formula  symmetry  theory  result
CsCdP  P63/mmc  HSE06  cell volume per atom 32.9 Å³/atom
Pr2TiO5  Pnma  r²SCAN  shear elastic modulus 57 GPa; tensile modulus 149 GPa